Crystal; Symmetry; Case; Theory; Number of unpaired electrons in the 0 charge state; Number of unpaired electrons in the -1 charge state
WSeS; P-3m1; vacant selenium site; r²SCAN+rVV10 with HSE06 band edges; 0.00; 1